When [Ru(H2O)6]³⁺ + C7H5O2⁻ ⇌ [Ru(C7H5O2)(H2O)5]²⁺ + H2O in water (ligand, in any protonation state: benzoate) is calculated with r²SCAN-D4/SMD//B3LYP-D4 with 12 explicit outer waters (remark: the same calculation in ωB97M-V/SMD missed its lab check; the method's mean absolute error on like measurements is 1.9 log units), the binding constant expressed as log10 K at 25 °C is 7.2. When the aqueous-phase conversion of [Ce(H2O)8]³⁺ to [CeF(H2O)7]²⁺ by coordination of F⁻ and loss of H2O is calculated with ωB97M-V/SMD//B3LYP-D4 with no outer waters (remark: this method missed its lab check; the method's mean absolute error on like measurements is 8.1 log units), the binding constant expressed as log10 K at 25 °C is 18.2 and the standard Gibbs free energy change for the reaction at 25 °C is -103.7 kJ mol⁻¹. When [Cu(C2H8N2)(H2O)]⁺(aq) + C2H8N2(aq) ⇌ [Cu(C2H8N2)2]⁺(aq) + H2O (ligand, in any protonation state: ethylenediamine) is calculated with PBE0-D3(BJ)/SMD//B3LYP-D4 with no outer waters (remark: the same calculation in ωB97M-V/SMD missed its lab check; the method's mean absolute error on like measurements is 8.8 log units), the binding constant expressed as log10 K at 25 °C is 7.8. We ran ωB97M-V/SMD//B3LYP-D4 with no outer waters on the aqueous equilibrium [Zn(H2O)6]²⁺ + H2PO2⁻ ⇌ [Zn(H2PO2)(H2O)5]⁺ + H2O (ligand, in any protonation state: hypophosphite) (remark: this method missed its lab check; the method's mean absolute error on like measurements is 8.1 log units) and found that its binding constant expressed as log10 K at 25 °C is 6.2 and its standard Gibbs free energy change for the reaction at 25 °C is -35.3 kJ mol⁻¹. We ran PBE0-D3(BJ)/SMD//B3LYP-D4 with 12 explicit outer waters on the displacement of H2O from neutral [RuF3(H2O)3] by F⁻ in water to give the [RuF4(H2O)2]⁻ anion (remark: the same calculation in ωB97M-V/SMD missed its lab check; the method's mean absolute error on like measurements is 2.2 log units) and found that its binding constant expressed as log10 K at 25 °C is -1.3. We ran r²SCAN-D4/SMD//B3LYP-D4 with 12 explicit outer waters on [Au(CH4N2S)(H2O)]⁺(aq) + CH4N2S(aq) ⇌ [Au(CH4N2S)2]⁺(aq) + H2O (ligand, in any protonation state: thiourea) (remark: the same calculation in ωB97M-V/SMD missed its lab check; the method's mean absolute error on like measurements is 1.9 log units; a structure keeps a stray imaginary mode) and found that its binding constant expressed as log10 K at 25 °C is 10.8. When the aqueous-phase conversion of [TiCl(H2O)5]³⁺ to [TiCl2(H2O)4]²⁺ by coordination of Cl⁻ and loss of H2O is calculated with LC-ωPBE-D3(BJ)/SMD//B3LYP-D4 with no outer waters (remark: the same calculation in ωB97M-V/SMD missed its lab check; the method's mean absolute error on like measurements is 8.8 log units), the binding constant expressed as log10 K at 25 °C is 17.4. When the aqueous equilibrium [Cu(H2O)4]⁺ + CH5N ⇌ [Cu(CH5N)(H2O)3]⁺ + H2O (ligand, in any protonation state: methylamine) is calculated with ωB97M-V/SMD//B3LYP-D4 with 12 explicit outer waters plus a DLPNO-CCSD(T) correction found without them (remark: the same calculation in ωB97M-V/SMD missed its lab check; the method's mean absolute error on like measurements is 2.3 log units), the binding constant expressed as log10 K at 25 °C is 7.7. When the displacement of 2 H2O from [Pt(H2O)4]²⁺(aq) by C2H7NO(aq) to form [Pt(C2H7NO)(H2O)2]²⁺(aq) (ligand, in any protonation state: ethanolamine) is calculated with ωB97M-V/SMD//B3LYP-D4 with no outer waters (remark: this method missed its lab check; the method's mean absolute error on like measurements is 8.1 log units), the binding constant expressed as log10 K at 25 °C is 18.5 and the standard Gibbs free energy change for the reaction at 25 °C is -105.5 kJ mol⁻¹. We ran r²SCAN-D4/SMD//B3LYP-D4 with no outer waters on [SnF5(H2O)]⁻ + F⁻ = [SnF6]²⁻ + H2O (aqueous) (remark: the same calculation in ωB97M-V/SMD missed its lab check; the method's mean absolute error on like measurements is 8.8 log units) and found that its binding constant expressed as log10 K at 25 °C is 18.4. We ran LC-ωPBE-D3(BJ)/SMD//B3LYP-D4 with no outer waters on the reaction [In(H2O)6]³⁺ + CH4N2O ⇌ [In(CH4N2O)(H2O)5]³⁺ + H2O in aqueous solution (ligand, in any protonation state: urea) (remark: the same calculation in ωB97M-V/SMD missed its lab check; the method's mean absolute error on like measurements is 8.8 log units) and found that its binding constant expressed as log10 K at 25 °C is 2.2. When the anation of aqueous [YF(H2O)7]²⁺ by F⁻ yielding [YF2(H2O)6]⁺ + H2O is calculated with LC-ωPBE-D3(BJ)/SMD//B3LYP-D4 with no outer waters (remark: the same calculation in ωB97M-V/SMD missed its lab check; the method's mean absolute error on like measurements is 8.8 log units), the binding constant expressed as log10 K at 25 °C is 14.7. We ran r²SCAN-D4/SMD//B3LYP-D4 with no outer waters on the complexation equilibrium [Zn(H2O)6]²⁺ + CN⁻ ⇌ [Zn(CN)(H2O)5]⁺ + H2O in water (ligand, in any protonation state: cyanide) (remark: the same calculation in ωB97M-V/SMD missed its lab check; the method's mean absolute error on like measurements is 8.8 log units) and found that its binding constant expressed as log10 K at 25 °C is 10.8. We ran ωB97M-V/SMD//B3LYP-D4 with 12 explicit outer waters plus a DLPNO-CCSD(T) correction found without them on the addition of NH3 to [Sn(H2O)5]²⁺ to form [Sn(NH3)(H2O)5]²⁺ in aqueous solution (remark: the same calculation in ωB97M-V/SMD missed its lab check; the method's mean absolute error on like measurements is 2.3 log units) and found that its binding constant expressed as log10 K at 25 °C is 0.3. We ran LC-ωPBE-D3(BJ)/SMD//B3LYP-D4 with no outer waters on the aqueous equilibrium [Ce(H2O)9]⁴⁺ + NH3 ⇌ [Ce(NH3)(H2O)8]⁴⁺ + H2O (remark: the same calculation in ωB97M-V/SMD missed its lab check; the method's mean absolute error on like measurements is 8.8 log units) and found that its binding constant expressed as log10 K at 25 °C is 4.0. When [Au(H2O)2]⁺(aq) + C6H4N3⁻(aq) ⇌ [Au(C6H4N3)(H2O)](aq) + H2O (ligand, in any protonation state: benzotriazole) is calculated with ωB97M-V/SMD//B3LYP-D4 with no outer waters (remark: this method missed its lab check; the method's mean absolute error on like measurements is 8.1 log units), the binding constant expressed as log10 K at 25 °C is 18.1 and the standard Gibbs free energy change for the reaction at 25 °C is -103.6 kJ mol⁻¹. We ran ωB97M-V/SMD//B3LYP-D4 with 12 explicit outer waters on the formation of [Fe(C2H3N3)(H2O)5]²⁺ from [Fe(H2O)6]²⁺ and C2H3N3 in aqueous solution with release of H2O (ligand, in any protonation state: 1,2,4-triazole) (remark: this method missed its lab check; the method's mean absolute error on like measurements is 1.8 log units) and found that its binding constant expressed as log10 K at 25 °C is 3.7 and its standard Gibbs free energy change for the reaction at 25 °C is -21.0 kJ mol⁻¹. We ran LC-ωPBE-D3(BJ)/SMD//B3LYP-D4 with no outer waters on the complex formation equilibrium [Cr(H2O)6]³⁺ + C2H8N2 ⇄ [Cr(C2H8N2)(H2O)4]³⁺ + 2 H2O in aqueous medium (ligand, in any protonation state: ethylenediamine) (remark: the same calculation in ωB97M-V/SMD missed its lab check; the method's mean absolute error on like measurements is 8.8 log units) and found that its binding constant expressed as log10 K at 25 °C is 21.2. We ran LC-ωPBE-D3(BJ)/SMD//B3LYP-D4 with no outer waters on [Ga(H2O)6]³⁺ + C3H3N2⁻ ⇌ [Ga(C3H4N2)(OH)(H2O)4]²⁺ + H2O in water (ligand, in any protonation state: imidazole) (remark: the same calculation in ωB97M-V/SMD missed its lab check; the method's mean absolute error on like measurements is 8.8 log units) and found that its binding constant expressed as log10 K at 25 °C is 29.1. When the formation of [Ni(NH3)4(H2O)2]²⁺ from [Ni(NH3)3(H2O)3]²⁺ and NH3 in aqueous solution with release of H2O is calculated with ωB97M-V/SMD//B3LYP-D4 with no outer waters (remark: this method missed its lab check; the method's mean absolute error on like measurements is 8.1 log units), the binding constant expressed as log10 K at 25 °C is 3.8 and the standard Gibbs free energy change for the reaction at 25 °C is -21.5 kJ mol⁻¹. We ran ωB97M-V/C-PCM//B3LYP-D4 with no outer waters on the aqueous-phase conversion of [In(H2O)6]³⁺ to [In(C2H4NO2)(H2O)4]²⁺ by uptake of C2H4NO2⁻ and loss of 2 H2O (ligand, in any protonation state: glycinate) (remark: the same calculation in ωB97M-V/SMD missed its lab check) and found that its binding constant expressed as log10 K at 25 °C is 28.6. When the reaction [In(H2O)6]³⁺ + C7H6N2 ⇌ [In(C7H6N2)(H2O)5]³⁺ + H2O in aqueous solution (ligand, in any protonation state: benzimidazole) is calculated with r²SCAN-D4/SMD//B3LYP-D4 with no outer waters (remark: the same calculation in ωB97M-V/SMD missed its lab check; the method's mean absolute error on like measurements is 8.8 log units), the binding constant expressed as log10 K at 25 °C is 4.5. When the aqueous equilibrium [FeF2(H2O)4] + F⁻ ⇌ [FeF3(H2O)2]⁻ + 2 H2O is calculated with r²SCAN-D4/SMD//B3LYP-D4 with no outer waters (remark: the same calculation in ωB97M-V/SMD missed its lab check; the method's mean absolute error on like measurements is 8.8 log units), the binding constant expressed as log10 K at 25 °C is 8.1. We ran PBE0-D3(BJ)/SMD//B3LYP-D4 with no outer waters on the aqueous equilibrium [Cd(H2O)7]²⁺ + C2H3O2⁻ ⇌ [Cd(C2H3O2)(H2O)6]⁺ + H2O (ligand, in any protonation state: acetate) (remark: the same calculation in ωB97M-V/SMD missed its lab check; the method's mean absolute error on like measurements is 8.8 log units) and found that its binding constant expressed as log10 K at 25 °C is 5.2. When [Cr(H2O)6]³⁺ + C2H3O2⁻ ⇌ [Cr(C2H3O2)(H2O)5]²⁺ + H2O in water (ligand, in any protonation state: acetate) is calculated with PBE0-D3(BJ)/SMD//B3LYP-D4 with no outer waters (remark: the same calculation in ωB97M-V/SMD missed its lab check; the method's mean absolute error on like measurements is 8.8 log units), the binding constant expressed as log10 K at 25 °C is 16.3. We ran ωB97M-V/SMD//B3LYP-D4 with 12 explicit outer waters on the anation of aqueous [Mn(H2O)6]²⁺ by Cl⁻ yielding [MnCl(H2O)5]⁺ + H2O (remark: this method missed its lab check; the method's mean absolute error on like measurements is 1.8 log units) and found that its binding constant expressed as log10 K at 25 °C is -0.6 and its standard Gibbs free energy change for the reaction at 25 °C is 3.5 kJ mol⁻¹. When the aqueous equilibrium [Al(HO2)(H2O)5]²⁺ + HO2⁻ ⇌ [Al(HO2)2(H2O)4]⁺ + H2O (ligand, in any protonation state: peroxide) is calculated with r²SCAN-D4/SMD//B3LYP-D4 with no outer waters (remark: the same calculation in ωB97M-V/SMD missed its lab check; the method's mean absolute error on like measurements is 8.8 log units), the binding constant expressed as log10 K at 25 °C is 16.9. When the reaction of aqueous InF3(H2O)4 with F⁻ to form InF4(H2O)2⁻ and 2 H2O is calculated with DLPNO-CCSD(T)/CBS//B3LYP-D4 plus ωB97M-V/SMD solvation with no outer waters (remark: the same calculation in ωB97M-V/SMD missed its lab check; the method's mean absolute error on like measurements is 9.5 log units), the binding constant expressed as log10 K at 25 °C is 19.3. We ran r²SCAN-D4/SMD//B3LYP-D4 with no outer waters on the aqueous equilibrium [Ru(H2O)6]²⁺ + C3H3N2⁻ ⇌ [Ru(C3H4N2)(OH)(H2O)4]⁺ + H2O (ligand, in any protonation state: imidazole) (remark: the same calculation in ωB97M-V/SMD missed its lab check; the method's mean absolute error on like measurements is 8.8 log units) and found that its binding constant expressed as log10 K at 25 °C is 21.3. When the solution-phase equilibrium C5H7O2⁻ + [Co(H2O)6]²⁺ ⇌ [Co(C5H7O2)(H2O)4]⁺ + 2 H2O (solvent: water) (ligand, in any protonation state: acetylacetonate) is calculated with r²SCAN-D4/SMD//B3LYP-D4 with 12 explicit outer waters (remark: the same calculation in ωB97M-V/SMD missed its lab check; the method's mean absolute error on like measurements is 1.9 log units), the binding constant expressed as log10 K at 25 °C is 9.4. When [Cu(H2O)4]⁺(aq) + CH4N2S(aq) ⇌ [Cu(CH4N2S)(H2O)3]⁺(aq) + H2O (ligand, in any protonation state: thiourea) is calculated with LC-ωPBE-D3(BJ)/SMD//B3LYP-D4 with no outer waters (remark: the same calculation in ωB97M-V/SMD missed its lab check; the method's mean absolute error on like measurements is 8.8 log units), the binding constant expressed as log10 K at 25 °C is 9.5. We ran DLPNO-CCSD(T)/CBS//B3LYP-D4 plus ωB97M-V/SMD solvation with no outer waters on the displacement of 2 H2O from aqueous [Al(H2O)6]³⁺ by one C7H4O3²⁻ ion to form [Al(C7H4O3)(H2O)4]⁺ (ligand, in any protonation state: salicylate) (remark: the same calculation in ωB97M-V/SMD missed its lab check; the method's mean absolute error on like measurements is 9.5 log units) and found that its binding constant expressed as log10 K at 25 °C is 35.1.